Calculated properties

- orthorhombic Pd3AgS in Pma2: r²SCAN minimum palladium–sulfur bond distance d_min 2.26 Å, minimum palladium–silver bond distance d_min 2.80 Å
- LaCo2GeB in I4mm: r²SCAN minimum cobalt–boron bond distance d_min 1.99 Å, minimum cobalt–germanium bond distance d_min 2.30 Å, minimum lanthanum–cobalt bond distance d_min 3.08 Å